First-principles data

Q: What does rev-vdW-DF2//r²SCAN+rVV10 give for the reaction Hthd → C11H19O2* + H* (by C-H scission; Hthd = 2,2,6,6-tetramethyl-3,5-heptanedione (enol)) on bare Ru(0001) slab (1.57 nm² cell) (remark: not checked against measurements)?
A: The ΔE, separated reactants → adsorbed products, annealed surface is -2.04 eV.